First-principles data

Calculations on the reaction Zr(NMe2)4 → C8H23N4Zr* + H* (by C-H scission; Zr(NMe2)4 = tetrakis(dimethylamido)zirconium) on bare (110) face of tungsten (1.13 nm² slab cell, gas phase at 10 Pa) with transition-state theory on r2SCAN+rVV10 (remark: this method missed its lab check on sticking probabilities) yield a log10 of net reaction events per site per second at 150 °C, disregarding competing reactions of 4.2, a log10 of net reaction events per site per second at 250 °C, disregarding competing reactions of 4.1, a log10 of net reaction events per site per second at 350 °C, disregarding competing reactions of 4.1 and a log10 of net reaction events per site per second at 450 °C, disregarding competing reactions of 4.1.
With a mean-field microkinetic model on RPBE//rev-vdW-DF2 (worse than guessing on published processes), we obtain for thermal ALD of NiSi2 on Si-terminated NiSi2(111) from Ni(CH2CHCH2)2, then SiH3N(CH3)2 (doses: 10 Pa for 2 s then 100 Pa for 10 s, with 5 s purges) (remark: this model missed its lab check; growth from the precursor alone may be false; the model has no sink for the precursor's carbon, so any that stays limits growth; saturation is unsure, as dense layers rebuild the surface; unlimited, CVD-like growth from an endless supply of gas, off the film's composition, with solid C favoured) a net Ni loading per cycle at T = 300 °C of 12 atoms/nm² and a net Si loading per cycle at T = 300 °C of 0.00 atoms/nm².
With rev-vdW-DF2 on r2SCAN+rVV10 geometries, we obtain for the reaction Si-F + HCl → Si-Cl + HF of one molecule with one Si-F bond in fluorosilicate glass (SiOF) with 7% F (modelled as Si36F8O68) (at one 1.57 Å bond picked as typical, with the attacked Si bonded to 1 F and 3 O, and the leaving F to 1 Si) (remark: the same calculation in r2SCAN+rVV10 missed its lab check on reaction energies; the glass is a bond-switching model) an overall reaction energy from the separated molecule and glass to the reacted glass and gaseous by-product (negative if exothermic) of 0.57 eV.
With rev-vdW-DF2//r2SCAN+rVV10, we obtain for the removal of one surface atom as H2O(g) on structurally rearranged OH-functionalized amorphous InGaZnO$_4$ that has adsorbed 0.9 HF molecules per square nanometer (simulation cell with a 1.16 nm² cross-section parallel to the surface) (remark: not checked against measurements; an upper bound; one patch of a glass that a learned potential made) a removal energy of the most easily removed site found, with surface species providing any ligands of 1.55 eV.
With transition-state theory on rev-vdW-DF2//r2SCAN+rVV10, we obtain for the reaction O-H* + MoO2Cl2 → O-MoO2Cl* + HCl at a full inhibitor layer of acetylacetone (enol) (bound by Hacac + OH* → C5H7O2* + H2O; 3.6 per nm²), less one molecule per cell, on a-Al$_2$O$_3$ (7.2 OH/nm²) (1.11 nm² slab cell, gas phase at 10 Pa) (remark: not checked against measurements; from a constrained structure, not a true saddle; one patch of a glass that a learned potential made; the slab has a lower form; the top may be a constrained point on the way into the layer; with estimated vibrations) a log10 of net reaction events per site per second at 250 °C, disregarding competing reactions of -1.8, a log10 of net reaction events per site per second at 400 °C, disregarding competing reactions of -1.5 and a log10 of net reaction events per site per second at 550 °C, disregarding competing reactions of -1.2.
With rev-vdW-DF2, we obtain for RuH2(PF3)2 adsorbed on Al-terminated RuAl(100) precovered with 7.4 Al per nm² (1.07 nm² cell) a shortest adsorbate-to-substrate Ru–Al bond distance of 2.56 angstrom, a shortest adsorbate-to-substrate H–Al bond distance of 1.81 angstrom, a Ru-P bond length of the adsorbed species of 2.22 angstrom, a longest F-P bond length in the adsorbate of 1.62 angstrom and a longest Ru-H bond length in the adsorbate of 1.70 angstrom.
Calculations on Ni at the Σ11 [1-10] symmetric tilt grain boundary with (113) boundary plane in fcc Rh (dopant on Rh site, 2.78 dopant atoms/nm²) with r²SCAN (remark: the functionals differ on the solute's moment) yield a Ni solute magnetic moment of 0.80 μB.
Calculations on MoO2Cl2 adsorbed on a full inhibitor layer of aniline (bound by aniline + OH* → C6H6N* + H2O; 3.9 per nm²), less one molecule per cell, on a-Ta$_2$O$_5$ (4.7 OH/nm²) (cell footprint 1.27 nm²) with HSE06-D3(BJ)//r2SCAN+rVV10 (remark: not checked against measurements; one patch of a glass that a learned potential made; the slab has a lower form) yield a molecular adsorption energy, E(surface + molecule) − E(surface) − E(molecule) of -0.76 eV.
Calculations on V3Ga2N (P4132) (r2SCAN structure) with LAK (remark: a lower, magnetic state may exist) yield a ρ₀λ product (constant mean free path approximation) of 46.0 ×10⁻¹⁶ Ω m².
With r2SCAN+rVV10 on r2SCAN geometries, we obtain for interstitial Sb in organosilicate glass (SiCOH) with a CH3/Si ratio of 2/3 (defect charge 0, ensemble average over cells) (remark: not checked against measurements; the glass is a bond-switching model) an energy barrier to migrate 10 Å from the most stable site of 2.04 eV.
With r2SCAN+rVV10, we obtain for the P21/c monoclinic phase of Hf$_{0.5}$Zr$_{0.5}$O$_2$ with La dopants on 6.25% of cation sites and Ta co-dopants on 6.25% (fully relaxed, single Hf$_{14}$Zr$_{14}$La$_2$Ta$_2$O$_{64}$ SQS) a ρ of 8.014 g/cc and an effective polar phonon frequency of 330 1/cm.
With transition-state theory on RPBE with r2SCAN+rVV10's prefactor, we obtain for a single Ru adatom on Cu(111) with 0.25 ML Sb substituted into the top layer (remark: not checked against measurements; the adatom is metastable, as it's lower once it enters or rearranges the surface; the added element's arrangement is assumed; the prefactor is assumed, and may be tenfold off) an adatom-surface atom exchange rate per path at 25 °C of 31 s⁻¹, an adatom-surface atom exchange rate per path at 100 °C of 4800 s⁻¹, an adatom-surface atom exchange rate per path at 250 °C of 1.5e+06 s⁻¹ and an adatom-surface atom exchange rate per path at 400 °C of 3.6e+07 s⁻¹.
Calculations on interstitial Ar in HfZrO4 (Pc) (an ordered alloy, in the lowest form on its migration path) with GGA-PBEsol (remark: depends on the cell's size; a rival form or path lies close; not checked against measurements) yield a lowest eigenvalue of the elastic dipole tensor in charge state 0 (positive for lattice expansion) of 16.2 eV, an intermediate principal elastic dipole component, charge 0 (sign convention: positive = expansive) of 22.6 eV and a largest principal value of the elastic dipole tensor in charge state 0 (positive for lattice expansion) of 32.0 eV.
With r2SCAN-D4//ωB97X-D3(BJ), we obtain for MoOCl(NH$_2$)(g) dissociating to MoOCl(g) and NH$_2$(g) (remark: not checked against measurements; a ground state's spin is unsure) a ΔE$_{diss}$(0 K) of 3.62 eV.
Calculations on the reaction [C6H6N]* + HfCl4 → Cl* + [C6H6N]HfCl3 at a full inhibitor layer of aniline (bound by aniline + OH* → C6H6N* + H2O; 4.2 per nm²), less one molecule per cell, on Cu2O(100) with 5.6 bridging OH per nm² (a model of copper's native oxide) (1.43 nm² cell) with rev-vdW-DF2//r2SCAN+rVV10 (remark: not checked against measurements; a surface atom is drawn up, over an unknown barrier; from a constrained structure, not a true saddle; the products lie above the transition state) yield an E$_{TS}$ − E(separated reactants) of 0.04 eV.
With r2SCAN+rVV10, we obtain for Mo(110) under a methylated silica monolayer that faces it with 2 metal-bound oxygens and 2 hydroxyl groups per Si8O12 cell (a model of a low-k dielectric) (remark: an idealized interface) a minimum Mo-H distance of 2.50 angstrom, a minimum Mo-O distance of 2.17 angstrom, a minimum Mo-Si distance of 3.32 angstrom, a work function including the monolayer's own dipole of 2.62 eV and a Bader charge of the monolayer per cell of -1.65 e.
Calculations on the reaction P-O + HCl → P-Cl + H-O of one molecule with one P-O bond in PSG with a cation fraction P/(P + Si) of 1/9 (model Si$_{32}$P$_4$O$_{74}$) (single site picked for low TS energy, d(P–O) = 1.58 Å, attacked P coordination 4 O, leaving O coordination 1 P + 1 Si, ∠P–O–Si = 137°) with r2SCAN+rVV10 (remark: the glass is a bond-switching model; other bonds change too; the highest of 2 saddles) yield a zero-point correction to E$_{TS}$, with the free gas and the empty glass as reference of 0.11 eV.
With r²SCAN, we obtain for an O atom (bonded to 1 In and 3 Zn; 3.07 Å from the defect) at an O vacancy (charge 0; the missing O was bonded to 1 In, 1 Ga and 2 Zn; nearest metals Ga at 1.5 Å, In at 2.0 Å, Zn at 2.1 Å, Zn at 2.8 Å and Zn at 2.9 Å) in amorphous indium gallium zinc oxide with an atomic ratio of In:Ga:Zn = 5:1:6 (remark: not checked against measurements; a learned potential made the glass; with the core hole its sign may differ) an initial-state ΔBE(O 1s) vs. the O mean in the defect-free film of -0.18 eV and an initial-state O 1s core-level binding energy shift relative to the same atom in the defect-free structure of -0.15 eV.
Calculations on the gas-phase dissociative ionization e⁻ + Pd(CO)2 → Pd(CO) + CO⁺ + 2 e⁻ with r2SCAN-D4//ωB97X-D3(BJ) (remark: not checked against measurements) yield a thermodynamic threshold energy at 0 K of 15.50 eV.
Calculations on Si–N bond cleavage in SiH(NH$_2$)$_2$–NHSiH$_3$ (cluster model of H-rich nitride or polysilazane) by H$_3$PO$_4$ in aqueous solution (3 additional explicit water molecules, 1 M etchant, associative mechanism) with ωB97M-V/SMD//B3LYP-D4 (remark: this method missed its lab check) yield an electronic energy of adduct INT3 minus the sum of the electronic energies of the isolated reactants of -135.6 kJ/mol, a relative electronic energy of the H-transfer transition state TS4 (separated reactants as zero) of -127.5 kJ/mol, a ΔE$_{elec}$ of adduct IM4 relative to the isolated reactants of -178.8 kJ/mol, a TS5 electronic energy for the Si–N scission step referenced to the reactants at infinite separation of -154.9 kJ/mol and an electronic energy of the product complex relative to the isolated reactants of -177.7 kJ/mol.
Calculations on the band of the bend of GeH bonded to three Ge (2 modes per cell) at the reacting site before the step GeH4(g) → GeH3* + H* (at two bonded surface atoms (bare Ge and bare Ge)) on otherwise H-terminated Ge(110) (cell covering 1.4 square nanometres) with r2SCAN+rVV10 yield an intensity-weighted band center in the harmonic approximation of 578 1/cm and a harmonic frequency ω of the deuterated analog (D for H) of 412 1/cm.
With HSE, we obtain for a C-on-O substitution in corundum-type Ga$_2$O$_3$ a shortest C–O bond length, q = +4 of 1.31 angstrom, a C displacement from the ideal lattice site, charge state +4 of 1.49 angstrom, a shortest C–O bond length, q = +2 of 1.47 angstrom, a C displacement from the ideal lattice site, charge state +2 of 1.20 angstrom, a shortest C–Ga bond length, q = -1 of 1.93 angstrom and a C displacement from the ideal lattice site, charge state -1 of 0.01 angstrom.
With rev-vdW-DF2//r2SCAN+rVV10, we obtain for the reaction O-H* + Zr(NMe2)4 → O-Zr(NMe2)3* + HNMe2 (Zr(NMe2)4 = tetrakis(dimethylamido)zirconium) at a full inhibitor layer of acetic acid (bound by AcOH + OH* → C2H3O2* + H2O; 4.5 per nm²), less one molecule per cell, on monoclinic ZrO$_2$(-111), hydroxylated (4.5 bridging OH per nm²) (cell footprint 1.33 nm²) (remark: not checked against measurements) a reaction energy to the adsorbed products, relative to the separated reactants of -1.21 eV and an energy of the separated products relative to the separated reactants of -1.63 eV.
Calculations on orthorhombic PtSi (Pnma) with r2SCAN + spin-orbit coupling (remark: not checked against measurements; the lattice has imaginary phonons at 295 K in one or more functionals) yield a total Fermi surface area, summed over both spins of 17.6 Å⁻², an average carrier speed at the Fermi level of 7.75 ×10⁵ m/s and a N(E$_F$) of 0.230 states/(eV atom).